- BiY3O2S4 [Cm]: SevenNet-0 (machine-learned potential) formation enthalpy -2.08 eV/atom
- Sc2CsRbS4 [P-6m2]: LDA formation enthalpy -1.94 eV/atom
- Sc2Zn3O6 [R3m]: GGA-PBEsol elastic tensor component C13 93.62 GPa, elastic tensor component C33 236.7 GPa, elastic tensor component C44 43.60 GPa, ν_H 0.350, polycrystalline longitudinal sound velocity 6.829 km/s, polycrystalline transverse sound velocity 3.281 km/s
- ZrSc2O [P63/mmc]: GGA-PBEsol formation enthalpy -1.55 eV/atom
- 1T-tantalum disulfide [P-3m1], under biaxial strain of +2.4% in the (0001) plane, other dimensions fixed: LDA lowest Γ-point phonon frequency excluding acoustic modes (imaginary reported as negative) 214.8 1/cm
- NbCsNa2O4 [I-42m]: r²SCAN lowest Γ-point phonon frequency excluding acoustic modes (imaginary reported as negative) 91.46 1/cm, average electronic part of the relative permittivity 2.832, direction-averaged n(0) 1.683, n_e − n_o 0.016
- Ba3STe2 [P-3m1]: HSE06 computed band gap 2.35 eV
- Ti3C2N [P-3m1], fixed Zr3C2N cell: HSE06 density of states N(E) averaged over approximately E_F ± 0.2 eV 0.224 states/eV per atom
- TlGaInSb3 [Cc]: r²SCAN formation enthalpy -0.12 eV/atom
- HfSnTe4 [C2/m]: r²SCAN+D3(BJ) (remark: without LO-TO splitting) highest phonon wavenumber at q = 0 (without LO–TO splitting) 175 1/cm
- Ta4Au [I4/m]: vdW-DF3-opt2 density of states N(E) averaged over approximately E_F ± 0.4 eV 0.874 states/eV per atom
- Mo2NbSi6 [C222]: N12 formation enthalpy -0.76 eV/atom